- Mg2AgZn (No. 225), Cu substitutional on Ag (Cu(Ag)), site fraction 1/8: r²SCAN mean density of states in a window of roughly ±0.4 eV centred on E_F 0.251 states/eV per atom
- WAl5 (No. 182): DFT-LDA mean density of states in a window of roughly ±0.4 eV centred on E_F 0.196 states/eV per atom